{"compound": "KIrS2O8", "space_group": "C2/m", "method": "r2SCAN, of the electrons alone, at long wavelengths", "RI": 1.721, "Δn": 0.169}
{"compound": "Ti2HoKO6", "space_group": "Pbcm", "method": "r2SCAN, of the electrons alone, at long wavelengths", "RI": 2.305, "Δn": 0.096}
{"compound": "PdAsP", "space_group": "C2", "method": "r2SCAN, of the electrons alone, at long wavelengths", "RI": 4.533, "Δn": 0.458}
{"compound": "uranyl metaborate (UB2O6)", "space_group": "C2/c", "method": "PBEsol, of the electrons alone, at long wavelengths", "RI": 1.813, "Δn": 0.236}
{"compound": "lithium aluminum oxide (LiAlO2)", "space_group": "Fmm2", "method": "r2SCAN, of the electrons alone, at long wavelengths", "RI": 1.532, "Δn": 0.058, "observed": "LiAlO2 (phase not stated): refractive index = 1.6038 (at 589 nm, least principal value)"}
{"compound": "GeTaN3", "space_group": "C2/m", "method": "r2SCAN, of the electrons alone, at long wavelengths", "RI": 2.874, "Δn": 0.394}
{"compound": "CaNaBO3", "space_group": "P2_13", "method": "r2SCAN, of the electrons alone, at long wavelengths", "RI": 1.537, "Δn": 0.000}
{"compound": "post-titanite CaGe2O5", "method": "r2SCAN, of the electrons alone, at long wavelengths", "RI": 1.909, "Δn": 0.100}
{"compound": "Mo2WTe2O15", "space_group": "P1", "method": "r2SCAN, of the electrons alone, at long wavelengths", "RI": 2.477, "Δn": 0.107}
{"compound": "ScSr2AsO6", "space_group": "I4/m", "method": "PBEsol, of the electrons alone, at long wavelengths", "RI": 2.103, "Δn": 0.006}
{"compound": "Pb2SnF6", "space_group": "P2/c", "method": "r2SCAN, of the electrons alone, at long wavelengths", "RI": 1.828, "Δn": 0.031}
{"compound": "WTiLi2O6", "space_group": "R3", "method": "r2SCAN, of the electrons alone, at long wavelengths", "RI": 2.272, "Δn": 0.073}